crystal	system	method	¹⁷O HFC principal value A$_{ii}$ (lowest in magnitude) [MHz]	¹⁷O principal hyperfine coupling constant (middle by magnitude) [MHz]	largest-magnitude principal value of the ¹⁷O hyperfine tensor [MHz]	core spin-polarisation contribution to A$_{iso}$(¹⁷O) [MHz]
sapphire (Al$_{2}$O$_{3}$)	oxygen vacancy neighboring an oxygen vacancy, charge +1, spin 1/2, about Ci symmetry, nucleus: O with 4 Al at 1.86 to 1.99 Å, 1.94 Å from the atom with the most spin, mean of 2 alike	hybrid DFT (HSE06)	-9.06	-9.07	-18.6	2.34